First-principles data

Li2AgBiO4 in P2/m was studied in r²SCAN, where its magnetic moment equals 0.0 μB/atom.
Within PBE, B10Mg3Ti2 in P6/mmm, #191 is found to have a density of 3.32 g/cm³, a cohesive energy of 5.65 eV/atom and a states at Fermi level of 0.16 per eV per atom.
Within r²SCAN, CoNa2O3 in Cmc21, #36 is found to have a largest altermagnetic splitting of 0.11 eV, a mean altermagnetic splitting of 0.024 eV and a lead of the best altermagnetic order over the best other of 0.5 meV per magnetic atom.
Within PBEsol+DMFT at 600 K, I6MnNaTi in P312, #149 (double counting: following, kelvin: 600) is found to have a magnetic ions' share of the states at the poorer edge of that gap of 85 %.